Calculated properties

clean NiSi(010) (Pnma setting, b the shortest axis), I atom (bonded to Si, and to Si of the surface) of intact adsorbed SiH2I2, adsorption density 0.89 nm⁻²
functional: r2SCAN on r2SCAN+rVV10 geometries
remark: the thin slab distorts; the surface is metastable, as it has a lower form; partly dissociated, with a bond stretched by over 18%; at best metastable, as a reacted form is lower
I Bader charge (ground state): -0.44 e
net Bader charge of the core-ionized iodine atom, core-hole charge included: 0.01 e
change in adsorbate Bader electron population from the ground state to the core-hole state (overestimates electron transfer): 0.64

pristine Ir(111), I atom (bonded to 3 Ir of the surface) of reacted HfI4 (split into HfI3 (on Ir) and I (on Ir)), adsorption density 0.98 nm⁻²
functional: r2SCAN on r2SCAN+rVV10 geometries
remark: other products may be lower
I Bader charge (ground state): 0.02 e
net Bader charge of the core-ionized iodine atom, core-hole charge included: 0.15 e
change in adsorbate Bader electron population from the ground state to the core-hole state (overestimates electron transfer): 0.90